DFT results

compound; symmetry; method; formation energy relative to the convex hull [meV atom⁻¹]; cohesive energy Ec [eV/atom]; crystallographic density Dx [g/cm³]; total moment μ_tot [μB per formula unit]; ΔHf (incl. SOC) [eV/atom]
Gd3Al4CmO12; Pm; DFT-r2SCAN; 2; 6.77; 8.11; 0.00; -3.547